First-principles data

crystal, symmetry, functional, remark, net spin moment [Bohr magnetons per atom]
Ni12Zr3Sc, "P-6m2, no. 187", r2SCAN, -, 0.00
GeH2Br2, "P2_1, no. 4", rev-vdW-DF2, -, 0.00
PtMnAs, "F-43m, no. 216", PBE, -, 1.34
scheelite-type ZnSrF4, -, r2SCAN, -, 0.00
PtKRbC2, "P-3m1, no. 164", r2SCAN+rVV10, -, 0.00
(C4H8O2)(Br2)2, C2/m, r2SCAN+D4, -, 0.00
MnK2O2, "Ibam, no. 72", HSE06, -, 0.00
AuIrF8, C2, r2SCAN, -, 0.00
La2I3, "R-3m, no. 166", PBE, -, 0.16
BiMgNa, "P4/nmm, no. 129", r2SCAN, -, 0.00
Mo2TiC2, "Pbcn, no. 60", r2SCAN, -, 0.00
Ag2TcF6, P42/mnm, r2SCAN, the magnetic order is undecided, 0.33
Bi2Ba3Si3O12, "P-1, no. 2", HSEsol, -, 0.00
U2GeN2, "I4/mmm, no. 139", PBE, -, 0.41
AuCoCs2F6, "I4/mmm, no. 139", r2SCAN+U, the magnetic order is undecided, 0.00
NbBr5, "C2/m, no. 12", r2SCAN, -, 0.00
CdCa2As2, "Cmc2_1, no. 36", HSEsol, -, 0.00
ordered YOBr0.25Cl0.75, "P4mm, no. 99", PBE, -, 0.00
Cr4NbTi, "F-43m, no. 216", r2SCAN, -, 0.00
Al2BeSc, "Cmcm, no. 63", r2SCAN, -, 0.00
Ga3Ir2Y, "P6/mmm, no. 191", r2SCAN, -, 0.00
kesterite ZnAg2GeS4, -, r2SCAN, -, 0.00
MoZnTeO6, "P2_12_12, no. 18", r2SCAN, -, 0.00
Rb2ZrBr4Cl2, I4/mmm, r2SCAN+rVV10, -, 0.00
BeCaPCl, "P-3m1, no. 164", r2SCAN+rVV10, -, 0.00
Li2CdGe, I4/mmm, r2SCAN, -, 0.00
ordered Na0.5Li1.5Te, "Pmn2_1, no. 31", r2SCAN, -, 0.00
Al2LiSbO6, "R3, no. 146", r2SCAN, -, 0.00
Ir3RhNiFe3, "R3m, no. 160", r2SCAN, -, 0.29
Hf2SrO4F2, "C2/c, no. 15", r2SCAN, -, 0.00
PaOClF2, Pnma, r2SCAN+rVV10, -, 0.00
RaAg2GeS4, "I222, no. 23", PBEsol, -, 0.00